Calculated properties

Compound  Space group  Functional  PBEsol high-frequency dielectric constant
Sr2SnSe3  Imm2, no. 44  PBEsol, on the structure from r2SCAN+rVV10  8